Task: estimate the DFT (r2SCAN) result for heavily Nb-doped In2O3 (Ia-3) with 1.56% substitution on the In sublattice (4.8×10²⁰ cm⁻³) (periodic array of neutral dopants, site beside 6 O, at the undoped r2SCAN lattice, site symmetry 2, no spin-orbit coupling) (remark: not checked against measurements).
Answer: band centre of the lowest Nb d band within the conduction band, measured from the valence band maximum 3.46 eV, bottom edge of the lowest conduction-band Nb d level, measured from the VBM 3.31 eV, upper edge of the lowest Nb d-derived band in the conduction band, above the VBM 3.60 eV, occupation of the first Nb d level within the conduction band 0.0 % and percentage of the lowest Nb d level in the conduction band residing on Nb 61 %